First-principles data

DFT (LDA) predicts that Mg2In2O5 [R3m] has a harmonic mean of the directional hole effective masses of 2.287 m0.
DFT-r2SCAN predicts that WAlYO₆ [P312] has a cell parameter a of 5.009 Å, a c of 4.868 Å, a theoretical density of 6.212 g cm⁻³ and an average nearest-neighbour interatomic distance of 1.947 Å.
PET-OMAD-S (machine-learned potential) predicts that Mg3N2 [P63/mmc] has a mean atomic volume of 13 Å³/atom.
DFT-PBEsol gives germanium carbide [P4₂/mnm] a mean atomic volume of 13 Å³/atom.
DFT (LDA) predicts that Ru₅Ge [P3̄m1] has a computed bandgap of 0.0 eV.
DFT-PBEsol gives K4PdPtH4 [Cmmm] (remark: without LO-TO splitting) a highest Γ-point phonon frequency of 1973 1/cm.
HSE03 predicts that Pt₈Co [I4/mmm] ((001) biaxial strain, ε = +0.75%) has a mean atomic volume of 15 Å³/atom.
DFT-HSE06 predicts that RuNaF₆ [R3̄] (remark: doubtful: it relaxed to a cell whose proportions differ from the given one's by over 8%) has a largest single-site spin moment (m_max) of 1.896 μ_B.